monolayer SnSe in the SnS structure, at -1% biaxial strain, in a form with no polar shift, on the polar form's lattice
functional: GGA-PBEsol
remark: not checked against measurements; it has no polar well
energy referenced to the polar state: 0.00 meV per 4-atom cell

monolayer GeS in the SnS structure, at +2% biaxial strain, in a form with no polar shift, on the polar form's lattice
functional: HSE06 on r2SCAN+rVV10 geometries
remark: not checked against measurements
energy referenced to the polar state: 910.24 meV per 4-atom cell